Computed values

r2SCAN molecular dynamics run on p(2×2)-reconstructed clean Si(100) with buckled dimers, one impact of a neutral 35 eV Ar atom, θ_i = 0° from the normal, aim point 0.1 Å off the topmost Si, impact parameter b = 0.10 Å (top Si) and 1.82 Å (Si, 1.4 Å deep), T_slab = 0 K, depth = 0 at the topmost host atom, positive downward (remark: one trajectory, not a mean) finished: kinetic energy of the projectile (at 1 fs) = 34.99 eV, kinetic energy of the projectile (at 6 fs) = 34.82 eV, kinetic energy of the projectile (at 11 fs) = 33.91 eV, kinetic energy of the projectile (at 16.2 fs) = 31.05 eV, kinetic energy of the projectile (at 22 fs) = 13.99 eV, kinetic energy of the projectile (at 42 fs) = 0.74 eV
r2SCAN molecular dynamics run on graphite(0001), one impact of a neutral 36 eV Ar atom, incident along the normal, on a line that passes 0.08 Å from C at the top and 1.36 Å from C at the top, slab at 0 K, depths below the host's highest atom, negative above it (remark: one trajectory, not a mean) finished: kinetic energy of the projectile (at 1 fs) = 36.03 eV, kinetic energy of the projectile (at 5.9 fs) = 35.78 eV, kinetic energy of the projectile (at 10.9 fs) = 33.64 eV, kinetic energy of the projectile (at 16.2 fs) = 24.24 eV, kinetic energy of the projectile (at 21.7 fs) = 10.12 eV, kinetic energy of the projectile (at 24.6 fs) = 4.95 eV
r2SCAN molecular dynamics run on pristine platinum (111) surface, one impact of a neutral 14.3 eV Xe atom, impact at 45° to the surface normal on a slab at 0 K, incoming line at perpendicular distances of 1.61 and 1.20 Å from two uppermost Pt atoms, depth positive below the highest host atom and negative above (remark: one trajectory, not a mean) finished: kinetic energy of the projectile (at 90.1 fs) = 9.98 eV, kinetic energy of the projectile (at 104.3 fs) = 7.56 eV, kinetic energy of the projectile (at 128.4 fs) = 7.35 eV, kinetic energy of the projectile (at 186 fs) = 8.18 eV, kinetic energy of the projectile (at 242.2 fs) = 8.14 eV, kinetic energy of the projectile (at 279.9 fs) = 8.09 eV
r2SCAN molecular dynamics run on bare W(100), one impact of a neutral 8 eV He atom, incident along the normal, on a line that passes 0.81 Å from W at the top and 1.67 Å from W 1.5 Å below the top, slab at 0 K, depths below the host's highest atom, negative above it (remark: one trajectory, not a mean) finished: kinetic energy of the projectile (at 19.3 fs) = 6.07 eV, kinetic energy of the projectile (at 23.1 fs) = 6.21 eV, kinetic energy of the projectile (at 30.5 fs) = 6.81 eV, kinetic energy of the projectile (at 37.5 fs) = 7.45 eV, kinetic energy of the projectile (at 44.3 fs) = 7.62 eV, kinetic energy of the projectile (at 51.1 fs) = 7.66 eV
r2SCAN molecular dynamics run on chlorinated monoclinic HfO2(-111), with 2.3 terminal Cl and 6.9 bridging Cl per nm², one impact of a neutral 25 eV Ar atom, incident along the normal, aimed at a point 0.1 Å from the highest Hf atom, on a line that passes 0.10 Å from Hf at the top and 1.27 Å from O 1.5 Å below the top, slab at 0 K, depths below the host's highest atom, negative above it (remark: one trajectory, not a mean) finished: kinetic energy of the projectile (at 1.2 fs) = 25.03 eV, kinetic energy of the projectile (at 7.1 fs) = 24.96 eV, kinetic energy of the projectile (at 13 fs) = 24.39 eV, kinetic energy of the projectile (at 19.1 fs) = 22.25 eV, kinetic energy of the projectile (at 25.6 fs) = 17.69 eV, kinetic energy of the projectile (at 35.2 fs) = 1.41 eV
r2SCAN molecular dynamics run on rearranged form of amorphous SiO2 with F, one impact of a neutral 35 eV Ar atom, normally incident, aimed 0.56 Å from F at depth 1.4 Å and 0.92 Å from Si at depth 2.3 Å, substrate temperature 0 K, depths relative to the highest substrate atom, negative above it (remark: the total energy wasn't well conserved; one trajectory, not a mean; a learned potential made the glass) finished: kinetic energy of the projectile (at 1 fs) = 35.02 eV, kinetic energy of the projectile (at 6 fs) = 34.87 eV, kinetic energy of the projectile (at 11 fs) = 32.94 eV, kinetic energy of the projectile (at 16.5 fs) = 21.49 eV, kinetic energy of the projectile (at 17.8 fs) = 17.79 eV, kinetic energy of the projectile (at 24.5 fs) = 7.88 eV
r2SCAN molecular dynamics run on bare Ru(0001), one impact of a neutral 25 eV Ar atom, incident along the normal, aimed at a point 0.1 Å from the highest Ru atom, on a line that passes 0.10 Å from Ru at the top and 1.48 Å from Ru 2.0 Å below the top, slab at 0 K, depths below the host's highest atom, negative above it (remark: one trajectory, not a mean) finished: kinetic energy of the projectile (at 1.2 fs) = 25.03 eV, kinetic energy of the projectile (at 7.1 fs) = 24.99 eV, kinetic energy of the projectile (at 13 fs) = 24.88 eV, kinetic energy of the projectile (at 19 fs) = 23.81 eV, kinetic energy of the projectile (at 25.5 fs) = 10.96 eV, kinetic energy of the projectile (at 28.4 fs) = 1.62 eV
r2SCAN molecular dynamics run on pristine copper (111) surface, one impact of a neutral 5 eV H atom, θ_i = 0° from the normal, aim point 0.1 Å off the topmost Cu, impact parameter b = 0.10 Å (top Cu) and 1.36 Å (Cu, 2.1 Å deep), T_slab = 0 K, depth = 0 at the topmost host atom, positive downward (remark: the total energy wasn't well conserved; one trajectory, not a mean; leaves out the loss to the electrons, which may be larger) finished: kinetic energy of the projectile (at 10.3 fs) = 5.87 eV
r2SCAN molecular dynamics run on rearranged form of amorphous Si3N4 with F and NH, one impact of a neutral 25 eV Ar atom, incident along the normal, on a line that passes 0.33 Å from H 1.0 Å below the top and 0.78 Å from N 1.8 Å below the top, slab at 0 K, at the moment of the greatest force on the projectile (remark: the total energy wasn't well conserved; one trajectory, not a mean; a learned potential made the glass) finished: kinetic energy of the projectile = 13.32 eV
r2SCAN molecular dynamics run on single-layer MoS2, one impact of a neutral 5 eV H atom, incident along the normal, aimed at a point 0.1 Å from the highest Mo atom, on a line that passes 1.77 Å from S at the top and 1.80 Å from S at the top, slab at 0 K, depths below the host's highest atom, negative above it (remark: one trajectory, not a mean) finished: kinetic energy of the projectile (at 12.3 fs) = 3.97 eV, kinetic energy of the projectile (at 14.5 fs) = 4.51 eV, kinetic energy of the projectile (at 16.6 fs) = 4.71 eV, kinetic energy of the projectile (at 18.7 fs) = 4.78 eV, kinetic energy of the projectile (at 20.8 fs) = 4.76 eV, kinetic energy of the projectile (at 22.9 fs) = 4.74 eV
r2SCAN molecular dynamics run on pristine molybdenum (110) surface, one impact of a neutral 25 eV H atom, θ_i = 0° from the normal, aim point 0.1 Å off the topmost Mo, impact parameter b = 0.10 Å (top Mo) and 1.47 Å (Mo, 2.1 Å deep), T_slab = 0 K, depth = 0 at the topmost host atom, positive downward (remark: one trajectory, not a mean; leaves out the loss to the electrons, which may be larger) finished: kinetic energy of the projectile (at 0.1 fs) = 25.64 eV, kinetic energy of the projectile (at 1 fs) = 26.81 eV, kinetic energy of the projectile (at 1.9 fs) = 27.00 eV, kinetic energy of the projectile (at 2.8 fs) = 13.82 eV, kinetic energy of the projectile (at 3.4 fs) = 0.41 eV, kinetic energy of the projectile (at 4.3 fs) = 23.05 eV